Computed values

the reaction H2O* → OH* + H* on Rh(111) precovered with 1.9 acac per nm² (1.57 nm² cell, acac: acetylacetonate) was studied in harmonic transition-state theory on rev-vdW-DF2 (remark: this method missed its lab check on clean surfaces' barriers), where its lg(k_fwd/s⁻¹) at 200 °C equals 4.1, its lg(k_fwd/s⁻¹) at 300 °C equals 5.7, its lg(k_fwd/s⁻¹) at 400 °C equals 6.8 and its log10 of the reverse rate constant in s⁻¹ at 300 °C, per site at unit coverages equals 6.9.
the elementary step cyclo[C(CH₃)CH(SiI₂)CHCHCH]* → cyclo[C(CH₃)CH(SiI)CHCHCH]* + I* on ScSi(010) (Sc/Si termination, lattice parameters c < a < b) was studied in harmonic transition-state theory on r2SCAN+rVV10//rev-vdW-DF2 (remark: the same calculation in rev-vdW-DF2 missed its lab check on barriers), where its lg(k_fwd/s⁻¹) at 200 °C equals 11.9, its lg(k_fwd/s⁻¹) at 300 °C equals 12.1 and its lg(k_fwd/s⁻¹) at 400 °C equals 12.2.
Within harmonic transition-state theory on rev-vdW-DF2, *AlH(CH₃)₂ → *AlH(CH₃) + *CH₃ on IrAl(110) (Al/Ir-terminated, Ir precoverage 15.6 nm⁻²) (1.02 nm² cell) (remark: this method missed its lab check on clean surfaces' barriers; a bond is so stretched that an adsorbate may be little more than its pieces; a pose with a barely broken bond is lower; an adsorbed state may be short-lived; it may split as it lands; further bonds break past the saddle) is found to have a lg(k_fwd/s⁻¹) at 200 °C of 9.4, a lg(k_fwd/s⁻¹) at 300 °C of 10.0 and a lg(k_fwd/s⁻¹) at 400 °C of 10.4.
Within harmonic transition-state theory on RPBE//rev-vdW-DF2, the elementary step CH₃CH₂I* → C₂H₅* + I* over Mo(110) in the presence of 1.7 adsorbed PhEt molecules per nm² (1.75 nm² cell, PhEt: ethylbenzene) (remark: a structure isn't fully relaxed; the search may have missed a lower arrangement of the layer) is found to have a lg(k_fwd/s⁻¹) at 200 °C of 8.5, a lg(k_fwd/s⁻¹) at 300 °C of 9.3, a lg(k_fwd/s⁻¹) at 400 °C of 9.9 and a log10 of the reverse rate constant in s⁻¹ at 300 °C, per site at unit coverages of -4.6.
cyclo[CH₂CH₂CH₂CH₂CH₂CH₂CH₂CH]* + * → cyclo[CH₂CH₂CH₂CH₂CH₂CH₂CHCH]* + H* over Ir(100) was studied in harmonic transition-state theory on rev-vdW-DF2 (remark: this method missed its lab check on barriers), where its lg(k_fwd/s⁻¹) at 200 °C equals 11.9, its lg(k_fwd/s⁻¹) at 300 °C equals 12.1, its lg(k_fwd/s⁻¹) at 400 °C equals 12.2 and its log10 of the reverse rate constant in s⁻¹ at 300 °C, per site at unit coverages equals 4.9.
Within harmonic transition-state theory on RPBE//rev-vdW-DF2, the reaction Ni(dmap)2* → Ni(CH3N(CH3)CH2C(CH3)O)(dmap)* + H* on Al-terminated Ni2Al3(10-11) (dmap: 1-dimethylamino-2-propoxide) is found to have a lg(k_fwd/s⁻¹) at 200 °C of -0.2, a lg(k_fwd/s⁻¹) at 300 °C of 2.3, a lg(k_fwd/s⁻¹) at 400 °C of 4.0 and a log10 of the reaction probability per gas-surface collision at 300 °C of 0.0.
iodine transfer from adsorbed SiClI₂ to the Si-terminated HfSi(210) surface (b < c < a setting) to form adsorbed SiClI was studied in harmonic transition-state theory on r2SCAN+rVV10//rev-vdW-DF2 (remark: the same calculation in rev-vdW-DF2 missed its lab check on barriers), where its lg(k_fwd/s⁻¹) at 200 °C equals 11.8, its lg(k_fwd/s⁻¹) at 300 °C equals 11.9, its lg(k_fwd/s⁻¹) at 400 °C equals 12.0 and its log10 of the reverse rate constant in s⁻¹ at 300 °C, per site at unit coverages equals 9.4.
Within harmonic transition-state theory on r2SCAN+rVV10//rev-vdW-DF2, Hf(NH)F₄(ads) → HfF₄(ads) + NH(ads) on mixed-terminated (Hf/N) HfN(100) (remark: the same calculation in rev-vdW-DF2 missed its lab check on barriers) is found to have a lg(k_fwd/s⁻¹) at 200 °C of -13.6, a lg(k_fwd/s⁻¹) at 300 °C of -9.0, a lg(k_fwd/s⁻¹) at 400 °C of -5.8 and a log10 of the reverse rate constant in s⁻¹ at 300 °C, per site at unit coverages of 8.2.
the reaction Ru(CH2CHCH2)2(cod)* + O* → Ru(CH2CHCH2)(CH2CHCH)(cod)* + OH* on Ru(0001) precovered with 7.5 O per nm² (1.59 nm² cell, cod: 1,5-cyclooctadiene) was studied in harmonic transition-state theory on rev-vdW-DF2 (remark: this method missed its lab check on clean surfaces' barriers; may be too fast, as any rise to the separated fragments isn't counted), where its log10 of the site-normalized forward rate constant in s⁻¹ at unit coverages, 200 °C equals -1.0, its log10 of the site-normalized forward rate constant in s⁻¹ at unit coverages, 300 °C equals 1.3 and its log10 of the site-normalized forward rate constant in s⁻¹ at unit coverages, 400 °C equals 3.0.
Within harmonic transition-state theory on r2SCAN+rVV10//rev-vdW-DF2, the reaction MoO2Br2* → MoO2Br* + Br* on Si-terminated Mo3Si(110) precovered with 7.4 CH3 per nm² (1.35 nm² cell) (remark: the same calculation in rev-vdW-DF2 missed its lab check on clean surfaces' barriers; the surface itself rearranges; the layer rearranges into a higher form than its reference, and a lower one may exist; the layer has a lower arrangement that the search missed; may be too fast, as any rise to the separated fragments isn't counted) is found to have a lg(k_fwd/s⁻¹) at 200 °C of 3.8, a lg(k_fwd/s⁻¹) at 300 °C of 5.3 and a lg(k_fwd/s⁻¹) at 400 °C of 6.3.
CH₂CHCH(ads) → CHCHCH(ads) + H(ads) on the Pt(111) surface was studied in harmonic transition-state theory on optB88-vdW//rev-vdW-DF2 (remark: the same calculation in rev-vdW-DF2 missed its lab check on barriers), where its lg(k_fwd/s⁻¹) at 200 °C equals 4.5, its lg(k_fwd/s⁻¹) at 300 °C equals 6.0, its lg(k_fwd/s⁻¹) at 400 °C equals 7.1 and its log10 of the reverse rate constant in s⁻¹ at 300 °C, per site at unit coverages equals 7.0.
the reaction TiO(CH₃CH(CH₃)O)2* ⟶ TiO(CH₃CH(CH₃)O)* + CH₃CH(CH₃)O* on a TiN(100) slab terminated by N and Ti was studied in harmonic transition-state theory on optB88-vdW//rev-vdW-DF2 (remark: the same calculation in rev-vdW-DF2 missed its lab check on barriers), where its lg(k_fwd/s⁻¹) at 200 °C equals -7.8, its lg(k_fwd/s⁻¹) at 300 °C equals -4.2, its lg(k_fwd/s⁻¹) at 400 °C equals -1.8 and its log10 of the reverse rate constant in s⁻¹ at 300 °C, per site at unit coverages equals 5.8.
the reaction Al(Cp)* → Al* + (Cp)* on Al/Ru-terminated RuAl(110) was studied in harmonic transition-state theory on rev-vdW-DF2 (remark: this method missed its lab check on barriers; an adsorbate's ring lies on the surface, and has nearly left its metal), where its lg(k_fwd/s⁻¹) at 200 °C equals 10.8, its lg(k_fwd/s⁻¹) at 300 °C equals 11.3 and its lg(k_fwd/s⁻¹) at 400 °C equals 11.7.
Within harmonic transition-state theory on RPBE//rev-vdW-DF2, the reaction Al(CH3CH(CH2)CH3)3I* → Al(CH3CH(CH2)CH3)2I* + CH3CH(CH2)CH3* on Al/Cu-terminated θ-CuAl2(101) (remark: an earlier saddle may be higher; only an estimate, as no saddle converged) is found to have a lg(k_fwd/s⁻¹) at 200 °C of 7.4, a lg(k_fwd/s⁻¹) at 300 °C of 8.3, a lg(k_fwd/s⁻¹) at 400 °C of 8.9 and a log10 of the reverse rate constant in s⁻¹ at 300 °C, per site at unit coverages of 2.1.
Within harmonic transition-state theory on optB88-vdW//rev-vdW-DF2, the reaction Ni(tmeda)Cl2* → Ni(CH3N(CH2)CH2CH2N(CH3)CH3)Cl2* + H* on Al/Ni-terminated NiAl(110) precovered with 5.5 C2H5 per nm² (1.64 nm² cell, tmeda: tetramethylethylenediamine) (remark: the same calculation in rev-vdW-DF2 missed its lab check on clean surfaces' barriers; the layer has a lower arrangement that the search missed; the search may have missed a lower arrangement of the layer; the barrier may be too low, as DFT didn't follow the whole path; may be too fast, as any rise to the separated fragments isn't counted) is found to have a lg(k_fwd/s⁻¹) at 200 °C of -4.1, a lg(k_fwd/s⁻¹) at 300 °C of -1.1, a lg(k_fwd/s⁻¹) at 400 °C of 1.1 and a decadic logarithm of the reactive sticking coefficient at 300 °C in the absence of blocking by the layer of -8.0.
Si₂H₆* → SiH₃SiH₂* + H* on the Si-terminated NbSi₂(101̄2) surface with 3.9 N(CH₃)₂/nm² preadsorbed (1.53 nm² cell) was studied in harmonic transition-state theory on rev-vdW-DF2 (remark: this method missed its lab check on clean surfaces' barriers; the layer rearranges into a higher form than its reference, and a lower one may exist; an adsorbed state may be short-lived), where its lg(k_fwd/s⁻¹) at 200 °C equals 13.0, its lg(k_fwd/s⁻¹) at 300 °C equals 13.0 and its lg(k_fwd/s⁻¹) at 400 °C equals 13.0.
the reaction Cu(P(CH3)3)(acac)* → Cu(P(CH3)3)* + acac* on Al/Cu-terminated η2-CuAl(001) (axes b < c < a) (acac: acetylacetonate) was studied in harmonic transition-state theory on rev-vdW-DF2 (remark: this method missed its lab check on barriers), where its lg(k_fwd/s⁻¹) at 200 °C equals 9.2, its lg(k_fwd/s⁻¹) at 300 °C equals 9.8, its lg(k_fwd/s⁻¹) at 400 °C equals 10.2, its log10 of the reverse rate constant in s⁻¹ at 300 °C, per site at unit coverages equals 4.4 and its log10 of the reaction probability per gas-surface collision at 300 °C equals 0.0.
the reaction MoOBr4* → MoBr4* + O* on Mo/Si-terminated tetragonal MoSi2(110) was studied in harmonic transition-state theory on optB88-vdW//rev-vdW-DF2 (remark: the same calculation in rev-vdW-DF2 missed its lab check on barriers), where its lg(k_fwd/s⁻¹) at 200 °C equals 5.3, its lg(k_fwd/s⁻¹) at 300 °C equals 6.6, its lg(k_fwd/s⁻¹) at 400 °C equals 7.5, its log10 of the reverse rate constant in s⁻¹ at 300 °C, per site at unit coverages equals 0.7 and its log10 of the reaction probability per gas-surface collision at 300 °C equals 0.0.
loss of one I atom from adsorbed SiBrI to the surface, forming SiBr* and I*, on Si-terminated Mo₅Si₃(110) was studied in harmonic transition-state theory on RPBE//rev-vdW-DF2, where its lg(k_fwd/s⁻¹) at 200 °C equals 9.0, its lg(k_fwd/s⁻¹) at 300 °C equals 9.6, its lg(k_fwd/s⁻¹) at 400 °C equals 10.0 and its log10 of the reverse rate constant in s⁻¹ at 300 °C, per site at unit coverages equals 4.8.
AlBr₃* → AlBr₂* + Br* over the clean Al-terminated D023-ZrAl₃(110) surface was studied in harmonic transition-state theory on optB88-vdW//rev-vdW-DF2 (remark: the same calculation in rev-vdW-DF2 missed its lab check on barriers), where its lg(k_fwd/s⁻¹) at 200 °C equals 12.3, its lg(k_fwd/s⁻¹) at 300 °C equals 12.3, its lg(k_fwd/s⁻¹) at 400 °C equals 12.4, its log10 of the reverse rate constant in s⁻¹ at 300 °C, per site at unit coverages equals 11.0 and its log10 of the reaction probability per gas-surface collision at 300 °C equals 0.0.
the dissociation of adsorbed CH₃ into adsorbed CH₂ and H on the C-covered, Al-terminated Al₃Ti(110) surface (12.1 C nm⁻²) (1.4 nm² cell) was studied in harmonic transition-state theory on r2SCAN+rVV10//rev-vdW-DF2 (remark: the same calculation in rev-vdW-DF2 missed its lab check on clean surfaces' barriers; the surface itself rearranges; the layer rearranges into a lower form than its reference; the layer has a lower arrangement that the search missed; counts from the reactant's rearranged layer; the search may have missed a lower arrangement of the layer; may include a further rebuilding of the surface), where its lg(k_fwd/s⁻¹) at 200 °C equals 1.7, its lg(k_fwd/s⁻¹) at 300 °C equals 3.6 and its lg(k_fwd/s⁻¹) at 400 °C equals 4.9.
Si₃H₈* → SiH₃SiHSiH₃* + H* on the Si-terminated TaSi₂(101̄2) surface with 3.9 N(CH₃)₂/nm² preadsorbed (1.53 nm² cell) was studied in harmonic transition-state theory on r2SCAN+rVV10//rev-vdW-DF2 (remark: the same calculation in rev-vdW-DF2 missed its lab check on clean surfaces' barriers; an adsorbed state may be short-lived; it may split as it lands; the saddle has no imaginary mode on a rigid slab; the layer rearranges into a higher form than its reference, and a lower one may exist; the saddle is mainly another motion than the bond's breaking), where its lg(k_fwd/s⁻¹) at 200 °C equals 2.4, its lg(k_fwd/s⁻¹) at 300 °C equals 3.6 and its lg(k_fwd/s⁻¹) at 400 °C equals 4.5.
the reaction Sc(Me-amd)Cp2* → Sc(Me-amd)(Cp)* + (Cp)* on Al/Sc-terminated Al3Sc(111) precovered with 2.5 CH3CH(CH2)CH3 per nm² (2.03 nm² cell, Me-amd: N,N'-dimethylacetamidinate) was studied in harmonic transition-state theory on rev-vdW-DF2 (remark: this method missed its lab check on clean surfaces' barriers; the barrier may be far too high, as the path may not begin at the reactant's lowest pose; the barrier may be far too high, as the top wasn't joined to the reactant; no saddle, as the path falls straight to the products; may be too fast, as any rise to the separated fragments isn't counted), where its lg(k_fwd/s⁻¹) at 200 °C equals -2.0, its lg(k_fwd/s⁻¹) at 300 °C equals 0.5 and its lg(k_fwd/s⁻¹) at 400 °C equals 2.3.
the reaction TaCp2* → Ta(cyclo[CCHCHCHCH])(Cp)* + H* on N-terminated ε-TaN(10-11) was studied in harmonic transition-state theory on RPBE//rev-vdW-DF2 (remark: the barrier may be too low, as DFT didn't follow the whole path; the barrier may be far too high, as the path may not begin at the reactant's lowest pose), where its lg(k_fwd/s⁻¹) at 200 °C equals 8.8, its lg(k_fwd/s⁻¹) at 300 °C equals 9.7 and its lg(k_fwd/s⁻¹) at 400 °C equals 10.4.